Computed values

bare Cu(111), F atom (bonded to Mo; F-Mo 1.83 Å; one of 2 alike) of intact adsorbed MoF6, coverage 1.14 per nm² by PBEsol ΔSCF on r2SCAN+rVV10 geometries (remark: not checked against measurements; a charge-transfer final state, so the main line may lie higher) -> F 1s BE shift (after adding the work function of the surface without adsorbates, reference: F attached to Mo in MoF6 vapor) -4.46 eV
molecular N2 at an interstitial site in a-InGaZnO4 with a reduced density of 5.53 g/cm³, vs. gas-phase N2, Fermi level set to the CB edge, site by a void, relaxed structure for q = 0: N2 molecule, zero metal coordination on each N by HISS (remark: a learned potential made the glass; not checked against measurements; without dispersion; one site in one model) -> defect formation energy, q = 0 0.64 eV
the Σ75 (7-51)[11-2] symmetric tilt grain boundary in fcc Rh by DFT-PBEsol (remark: the same calculation in r2SCAN missed its lab check) -> grain boundary energy per unit area 1.507 J/m^2
clean Ru(0001), surface Ru atom (bonded to 9 Ru, and to Sn of the adsorbate; level with the adsorbate-free surface's top heavy atom; one of 2 alike) beside intact adsorbed Sn(NMe2)4, at a coverage of 0.99/nm² by RPBE ΔSCF on r2SCAN+rVV10 geometries (remark: its lab check passed, but had no case like this; partly dissociated, with a bond stretched by over 18%; at best metastable, as a reacted form is lower) -> Fermi-referenced Ru 3d5/2 XPS binding energy calibrated to a single measured peak 279.56 eV, Ru 3d5/2 binding energy shift relative to the substrate peak -0.44 eV
clean (111) surface of CuO, surface unit cell of 1.39 nm² by r2SCAN+rVV10 (remark: a lower magnetic state may exist; r2SCAN+rVV10 distorts this crystal's cell) -> valence band maximum of the slab relative to vacuum -5.41 eV, E_LUMO − E_vac of the slab -5.01 eV
substitutional C on one S site with an adjacent S vacancy on the opposite side of free-standing monolayer 2H-MoS2 by r2SCAN+rVV10 (remark: not checked against measurements) -> formation energy when neutral (from graphite and α-S) 5.56 eV
Nd-doped m-HfO2 (P21/c), 12.5 cat% Nd, with 3.12% compensating O vacancies, fully relaxed, single Hf28Nd4O62 SQS by DFT (LDA) (remark: not checked against measurements) -> mean optical dielectric constant 4.90
bare TiN(100) slab, reaction [C2H6N]* + Ru(EtCp)2 → EtCp* + [C2H6N]Ru(EtCp) (Ru(EtCp)2 = bis(ethylcyclopentadienyl)ruthenium) at a full inhibitor layer of bis(dimethylamino)dimethylsilane (bound by SiMe2(NMe2)2 → SiC4H12N* + C2H6N*; 1.1 per nm²), less one molecule per cell,, A = 1.78 nm², P = 10 Pa by transition-state theory on rev-vdW-DF2//r2SCAN+rVV10 (remark: not checked against measurements; from a constrained structure, not a true saddle; with estimated vibrations) -> log10[k(250 °C)/s⁻¹] for the adsorbed precursor state reacting -11.8
H-passivated Ge(100)-(2×1), each dimer atom bonded to one H, reaction Ge-H* + TiCl4 → Ge-TiCl3* + HCl (ligand exchange on a hydrogen-ended surface), surface cell area 1.28 nm² by transition-state theory on HSE06-D3(BJ)//r2SCAN+rVV10 (remark: not checked against measurements) -> log10 of the rate coefficient in s⁻¹ for crossing the barrier out of the adsorbed state at 300 °C 2.0, log10 of the rate coefficient in s⁻¹ for crossing the barrier out of the adsorbed state at 400 °C 3.6
the gas-phase dissociative ionization e⁻ + Mo(C4H6)(CO)4 → Mo(C4H6)(CO)3⁺ + CO + 2 e⁻, ligand: butadiene by r2SCAN-D4//ωB97X-D3(BJ) (remark: not checked against measurements) -> reaction threshold energy from thermochemistry at 0 K 9.01 eV
gaseous Hf(NH2)3⁺, singlet, cation of: triamidohafnium by ωB97X-D3(BJ) -> net atomic charge of hafnium in the Hirshfeld scheme 1.15 e, net Hirshfeld charge per NH₂ group -0.05 e
Si2CN4 (space group Aea2, No. 41), Al_Si by DFT-HSE06 (remark: a lower state may be missing; a charge may not be stable; the host's gap may be too narrow; not checked against measurements) -> (0/+1) donor level above the valence band 0.00 eV, (0/+1) donor level below the conduction band 5.81 eV
reaction AlH3(N(CH3)3)* → AlH2(N(CH3)3)* + H* on Al-terminated θ-CuAl2(001) precovered with 1.1 acac per nm², 1.83 nm² cell, acac: acetylacetonate by rev-vdW-DF2 (remark: this method missed its lab check on clean surfaces' barriers) -> intrinsic activation energy of the surface step, from the adsorbed reactant 0.56 eV, apparent activation barrier, referenced to the gas-phase reactant -1.09 eV
monolayer GaSe-type AlS on a polar monolayer of CuInP2S6, √3×√3 on 1×1 cells, rotated by 30°, the polar layer strained to fit, the polar layer's dipole away from GaSe-type AlS, which lies on its side without the Cu by rev-vdW-DF2 (remark: not checked against measurements) -> interlayer binding energy 16.47 meV Å⁻², perpendicular distance between facing atomic planes of neighbouring layers 3.170 angstrom, electrostatic potential jump across the slab, top minus bottom vacuum -0.401 V
rutile TiO2 supercell (16 formula units) with 1 Ba and 2 Ta substituting for Ti atoms, lowest in energy of the configurations sampled, zero-stress P1 structure, undistorted rutile axes a ≤ b, monodomain at 0 K with strain held fixed by DFT (LDA) (remark: the same calculation in r2SCAN+rVV10 missed its lab check; the rutile cell is partly reconstructed; the rutile cell can't hold a distortion that may lower it; the cell is polar, so this may be a frozen ferroelectric's response; undoped rutile TiO2 comes out much too soft) -> secant permittivity along c between ±1 MV/cm 225, polarization change ΔP from 0 to 1 MV/cm along the stiffer of the ±c directions 16.09 μC cm⁻², stored energy density U for a 1 MV/cm field in the less polarizable sense of the c axis 7.41 J/cm³, field-induced polarization at 1 MV/cm along c (softer field polarity) 23.52 μC cm⁻², volumetric energy density stored on charging to 1 MV/cm along c with the softer bias polarity 11.76 J/cm³
the reaction Al(CH3)3Cl* + Ti(CH3)Cl2* → Ti(CH3)2Cl2* + Al(CH3)2Cl* on Al-terminated Al3Ti(110) by harmonic transition-state theory on optB88-vdW//rev-vdW-DF2 (remark: the same calculation in rev-vdW-DF2 missed its lab check on barriers; an adsorbate has partly split; the saddle is only one stage's, and another may be higher; DFT didn't follow the whole path) -> log10 kb (s⁻¹ per site, unit coverages) at 300 °C 7.6
Cl⁺ fragment ion production via e⁻ + ReCl2 → ReCl + Cl⁺ + 2e⁻ in the gas phase by PBE0-D3(BJ)//ωB97X-D3(BJ) (remark: not checked against measurements; a ground state's spin is unsure) -> reaction threshold energy from thermochemistry at 0 K 17.59 eV
reaction Mo((CH3)3CN)2Cl2* + B* → Mo((CH3)3CN)2Cl* + BCl* on Mo(110) by rev-vdW-DF2 (remark: the barrier may be far too high, as the path may not begin at the reactant's lowest pose) -> transition-state Mo–Cl bond length for the bond being broken 3.62 angstrom, Cl–B distance in the transition state, forming bond 2.26 angstrom, rigid-slab imaginary frequency at the first-order saddle point, given as a positive number 177 cm^-1, net QTAIM charge on the adsorbate in the transition state -2.76 e, change in forward activation energy on including zero-point energy -0.07 eV
clean Si(100)-p(2×2) (buckled dimers) + 10.2 Cl/nm², one impact of a neutral 25 eV Ar atom, incident along the normal, on a line that passes 1.55 Å from Cl 0.7 Å below the top and 1.81 Å from Cl 1.9 Å below the top, slab at 0 K, depths below the host's highest atom, negative above it by r2SCAN molecular dynamics (remark: one trajectory, not a mean) -> ΔE_pot at 40.9 fs 7.10 eV, ΔE_pot at 90.7 fs 10.68 eV, ΔE_pot at 196.8 fs 12.92 eV, ΔE_pot at 340.8 fs 10.62 eV, ΔE_pot at 445.8 fs 8.40 eV, ΔE_pot at 487.8 fs 7.94 eV
WSi2 (space group I4/mmm), free-standing 1.17 nm thick (001) film, 9 atomic layers, both faces Si-terminated and cut 1.29 Å above the next W layer by RPBE on rescaled r2SCAN geometries (remark: this method missed its lab check on elements' work functions) -> work function Φ 4.42 eV
reaction W(N(CH3)2)2* + H* → W(N(CH3)2)* + HN(CH3)2* on W(110) by optB88-vdW//rev-vdW-DF2 (remark: this method puts whole depositions too far uphill) -> ΔE_rxn (species adsorbed separately) 1.58 eV
a-InGaZnO (In:Ga:Zn = 1:1:2), Ga atom (bonded to 4 O; 2.39 Å from the defect) at interstitial H (charge -1; as a hydroxyl; nearest metals Ga at 2.4 Å, In at 2.6 Å, Zn at 2.9 Å, Ga at 3.1 Å and Ga at 3.3 Å) by LAK on r2SCAN geometries (remark: such values missed their lab check; a learned potential made the glass; metals trap two of the electrons, and in HSE06 such forms are almost never as stable as charge +1; includes a lasting rearrangement of the glass; the sign means little, as η is near 1) -> C_Q(⁷¹Ga) 19.1 MHz
gas-phase DEA reaction GeHI2 + e⁻ → GeI2⁻ + H by B2GP-PLYP-D3(BJ)//ωB97X-D3(BJ) (remark: not checked against measurements) -> reaction threshold energy from thermochemistry at 0 K -0.41 eV
In2O3 in the amorphous state, In atom (bonded to 6 O at 2.14 to 2.41 Å), quenched structure 4, no defects by DFT-r2SCAN (remark: such values missed their lab check, which had only other elements; a learned potential made the glass) -> ¹¹⁵In quadrupole coupling C_Q (eQV_zz/h) -156 MHz, electric field gradient asymmetry parameter 0.82